Calculated properties

## ZrTeS₂ (Pm, No. 6), biaxially strained by +3% in the (001) plane
LDA results
calculated direct gap Eg,dir: 0.304 eV